Q: What does r²SCAN+U give for the rubidium copper mercury oxide Rb4Cu2HgO4 in C2/m, #12?
A: The formation energy from the elements is -1.12 eV atom⁻¹.

Q: What does DFT-r2SCAN give for the strontium gallium oxide SrGa2O4 in Pmmn, #59?
A: The formation energy from the elements is -2.39 eV atom⁻¹.